Computed values

Cr2AlInSe6 (Cm) | MS-B86bl | magnetic moment: 0.60 Bohr magnetons per atom
VSnS₂Se₂ (P2/m), two-dimensional crystal, 1 layer thick | PBEsol+SOC | magnetic moment: 0.16 Bohr magnetons per atom
PtNi₄Cu₄ (100) (I4/mmm), thickness t = 7.6 Å | r²SCAN (remark: doubtful) | magnetic moment: 0.32 Bohr magnetons per atom
Eu₃Bi₂S₄F₄ (I4/mmm), two-dimensional crystal, 2 monolayers | BEEF-vdW | magnetic moment: 1.57 Bohr magnetons per atom
ZrRuFeSn (110) (F-43m), thickness t = 6.7 Å | HSE (remark: doubtful) | magnetic moment: 0.49 Bohr magnetons per atom
SrMn₂F₆ (010) (C2/m), thickness t = 8.1 Å | r²SCAN+rVV10 (remark: not the ground state) | magnetic moment: 1.11 Bohr magnetons per atom
Mn₄FeRu₃Ni₄Ga₄ (P-43m) | r²SCAN | magnetic moment: 1.03 Bohr magnetons per atom
NiFe2Se4 (C2/m), (001) surface, 10.4 Å film | r²SCAN (remark: doubtful) | magnetic moment: 0.92 Bohr magnetons per atom
HfSc₂MnRu₂ (I4/mmm) | vdW-DF2 | magnetic moment: 0.29 Bohr magnetons per atom
SrMnSb2 (P4/nmm) | r²SCAN (remark: not the ground state) | magnetic moment: 1.02 Bohr magnetons per atom
Cs₂NiBr₅ (100) (I4mm), thickness t = 18.8 Å | r²SCAN | magnetic moment: 0.12 Bohr magnetons per atom
TiMnIrZn (110) (F-43m), thickness t = 8.5 Å | r²SCAN (remark: doubtful) | magnetic moment: 0.75 Bohr magnetons per atom
Fe₂Rh₃Au₃Al₄ (I4/mmm) | BEEF-vdW | magnetic moment: 0.53 Bohr magnetons per atom
Ni₇Zn₃ (C2/m) | HSE12s (remark: doubtful: the run may have ended in a false, metastable or unconverged electronic or spin state) | magnetic moment: 0.56 Bohr magnetons per atom
CrCo₃, (0001)-cut slab, around 8 angstroms thick, outermost cobalt swapped out for iridium | r²SCAN (remark: doubtful: the cells may be in different spin or electronic states, so their differences needn't come from the stated change) | magnetic moment: 0.22 Bohr magnetons per atom
CrCoNi₂S₄ (P-42m) | OFR2 | magnetic moment: 0.32 Bohr magnetons per atom
OsO2Cl2 (I4/mmm), sheet, 3 layers | HISS (remark: doubtful) | magnetic moment: 0.22 Bohr magnetons per atom
Hf₂VS₄Te₂ (C2/m) | HSE06+D3(BJ) | magnetic moment: 0.20 Bohr magnetons per atom
Ti₅VAg₈ (Cmmm) | GGA-PBEsol (remark: not the ground state) | magnetic moment: 0.14 Bohr magnetons per atom
RhAg₂F₈ (100) (C2/m), thickness t = 9.6 Å | HSE | magnetic moment: 0.27 Bohr magnetons per atom
Hg2CuTi-type Mn₂CoGa (110), thickness t = 4.0 Å | r²SCAN | magnetic moment: 2.39 Bohr magnetons per atom
FeCoSn₄ (I422) | r²SCAN | magnetic moment: 0.57 Bohr magnetons per atom
NaFeO6I (P312), (11-20) surface, 10.0 Å film | LDA+U | magnetic moment: 0.44 Bohr magnetons per atom
Y₆MnSn₂ (10-10) (P-62m), thickness t = 20.9 Å | r²SCAN | magnetic moment: 0.01 Bohr magnetons per atom
VAu₃ (10-10) (P6₃/mmc), thickness t = 9.9 Å | MS1 (remark: not the ground state) | magnetic moment: 0.67 Bohr magnetons per atom
GdNbO4 (I41/a), (001) surface, 5.5 Å film | GGA-PBEsol | magnetic moment: 1.17 Bohr magnetons per atom
Mn₂ZrGe₂ (100) (I4/mmm), thickness t = 3.8 Å | LDA | magnetic moment: 1.45 Bohr magnetons per atom
Ni4Zn (I4/m), (101) surface, 8.9 Å film | HSE | magnetic moment: 0.64 Bohr magnetons per atom
Ca2MnN3 (P-1), (001) surface, 17.3 Å film | r²SCAN | magnetic moment: 0.17 Bohr magnetons per atom
TlFeSe2 (C2/m), (100) surface, 5.1 Å film | r²SCAN | magnetic moment: 0.74 Bohr magnetons per atom
MnPd3Al4 (P4/mmm) | r²SCAN | magnetic moment: 0.40 Bohr magnetons per atom
RuCoNiAl, (100) film, about 7 Å thick, with Pt for the outermost Al | vdW-DF-C09 | magnetic moment: 0.66 Bohr magnetons per atom